DFT results

When the (001) surface of BaCe2O4 (Pnma) is calculated with RPBE, the adsorption energy of H2O by RPBE is -0.62 eV.